Simulation summary

| compound | system | theory | remark | result |
|---|---|---|---|---|
| HF binding to [Zr(OH)<sub>2</sub>(H<sub>2</sub>O)<sub>6</sub>]²⁺ in water (giving [ZrF(OH)(H<sub>2</sub>O)<sub>6</sub>]²⁺ + H<sub>2</sub>O) | - | PBE0-D3(BJ)/SMD//B3LYP-D4 with no outer waters | not checked against measurements, and ωB97M-V/SMD's mean absolute error on binding constants is 8.1 log units | logarithm of the equilibrium constant (log_10 K) at 25 °C 9.9 |
| the reaction Si(CH3)(CHCH2)* → SiCH3* + CH2CH* on Al-terminated θ-CuAl2(001) | - | harmonic transition-state theory on r2SCAN+rVV10//rev-vdW-DF2 | the same calculation in rev-vdW-DF2 missed its lab check on barriers | base-10 logarithm of the forward reaction rate constant in s⁻¹ at 200 °C 5.9; base-10 logarithm of the forward reaction rate constant in s⁻¹ at 300 °C 7.2; base-10 logarithm of the forward reaction rate constant in s⁻¹ at 400 °C 8.2; base-10 logarithm of the per-site reverse rate constant in s⁻¹ at 300 °C and unit coverages 4.2 |
| HBr adsorbed on fluorinated α-Al2O3(0001), with 15.3 bridging F per nm² | coverage 0.73 per nm², intact | r2SCAN+rVV10 | - | adsorbate charge state from Bader charge analysis (net charge, electron gain negative) 0.01 e; vacuum energy level shift on adsorption 0.23 eV |
| the Σ83 (119)[1-10] symmetric tilt grain boundary in fcc Ag | - | DFT (r2SCAN) | may include another fault beside the boundary; a lower structure may exist | nearest-neighbor Ag-Ag distance (shortest) 2.76 angstrom |